Q: What does PBEsol give for rhombohedral YPdGa2 (space group R-3m, no. 166)?
A: The mean atomic volume is 18.8 Å³/atom.

Task: estimate the HSE06 result for trigonal Sn2Si (space group P-3m1, no. 164).
Answer: D(E) averaged from about 0.2 eV below to about 0.2 eV above E_F 0.084 states/eV per atom

Task: estimate the LDA result for NiAs-type BaO.
Answer: computed band gap E_g 2.32 eV
As measured, BaO (Fm-3m) has a band gap of 4.2 eV (single crystal).

Q: What does PET-OMAD-S+D3(BJ) (machine-learned potential) give for tetragonal In5P4As (space group I-4m2, no. 119)?
A: The lowest optical phonon frequency at Γ (imaginary shown as negative) is 45.71 cm^-1, the average lattice thermal conductivity at 300 K is 28.66 W/(m K), the κ_lat ⊥ c at 300 K is 31.87 W/(m K) and the orientation-averaged phonon thermal conductivity at 300 K for isotopically pure material is 28.76 W/(m K).

Q: What does HSE12s+SOC give for rhombohedral Al4P3Sb (space group R3m, no. 160)?
A: The computed minimum vertical band gap is 1.149 eV.

Q: What does PBEsol give for rock-salt NaBr?
A: The lattice parameter a is 5.928 Å, the density is 3.280 g/cm³, the average nearest-neighbor distance ⟨d_NN⟩ is 2.964 Å, the shortest Na–X distance (X in the first shell) is 2.964 Å and the maximum distance from Na to its first-shell neighbors is 2.964 Å.
Measurements on it find a = 5.96 Å (cubic, single crystal) and a density of 3.203 g/cm³ (cubic, 298 K).

Task: estimate the PBEsol result for hexagonal CaAg2Sn3 (space group P6/mmm, no. 191).
Answer: K_0 57 GPa

Task: estimate the r2SCAN result for Sb6GaP4As3 (space group R3m) (on the lattice of In6GaP4As3).
Answer: average nearest-neighbor distance ⟨d_NN⟩ 2.659 Å and Sb-site bond length averaged over the 4 nearest neighbours 2.732 Å